{"compound": "AlGa₂BAs₄", "space_group": "P4̄2m, No. 111", "method": "LDA", "hole mass (harmonic mean over directions) [m_e]": 0.176, "shear modulus (Hill average) [GPa]": 53.57, "Young's modulus (Hill average) [GPa]": 133.3, "elastic constant C11 [GPa]": 142.1, "elastic constant C12 [GPa]": 61.00}
{"compound": "Sn3TeSe5", "space_group": "R3", "method": "MGGAC", "hole mass (harmonic mean over directions) [m_e]": 0.755}
{"compound": "RbCs₂Br₃F₆", "space_group": "C2/m, No. 12", "method": "HSE06", "hole mass (harmonic mean over directions) [m_e]": 3.502, "highest zone-centre vibration of the computed cell [cm⁻¹]": 474.6, "energy of mixing from RbBrF2 and CsBrF2 in the R-3m structure [meV/atom]": 0.344}
{"compound": "B₂Ga₂Al₃As₇", "space_group": "R3m, No. 160", "method": "PBEsol", "remark": "doubtful: the gap is so narrow that the bands may be inverted", "hole mass (harmonic mean over directions) [m_e]": 0.132}